With PBEsol, we obtain for Cs2TlVSe4 in I-42m an elastic modulus C11 of 37.03 GPa, an elastic modulus C12 of 5.79 GPa, an elastic modulus C13 of 4.23 GPa, an elastic modulus C33 of 55.11 GPa and an elastic modulus C44 of 0.61 GPa.
With PBEsol+SOC, we obtain for Ga₂PtRu in P4/mmm a calculated VBM–CBM gap of 0.0 eV.